Simulation summary

strontium zinc oxide SrZn3O4 in Pm-3m; PBEsol; E_f: -1.45 eV per atom
SnSi6C in P-42m, +2.4% biaxial strain in the (001) plane, other dimensions held; GFN1-xTB (tight binding); calculated band gap: 0.00 eV
barium zinc oxide Ba2ZnO3 in Pnma; r²SCAN (remark: without LO-TO splitting); top zone-centre optical mode: 495 1/cm
ordered TlCd0.5Zn0.5F3 in P4/mmm, biaxially strained by -1.2% in the (001) plane; r²SCAN+SOC; volume: 15.4 Å3/atom
Hf2TaSe3Te3 in P3m1, biaxially strained by -1.5% in the (0001) plane; rVV10; mean density of states in a window of roughly ±0.2 eV centred on E_F: 0.451 states/eV per atom; E_strain: 4.124 meV per atom; mean in-plane normal stress in the tension-positive convention: -1.697 GPa
B3AlP3As in Pmm2; LDA; volume: 13.7 Å3/atom
A15 Ti3Sb; HSE06 (remark: without LO-TO splitting); top zone-centre optical mode: 342 1/cm
lead platinum oxide PbPtO4 in Cmmm, using the SnPtO4 cell parameters; r²SCAN+rVV10; calculated band gap: 0.00 eV